Simulation summary

We ran GGA-PBE on a sheet of GaN and found that its lowest optical-branch frequency at the BZ center (negative for an imaginary mode) is 284.3 cm-1.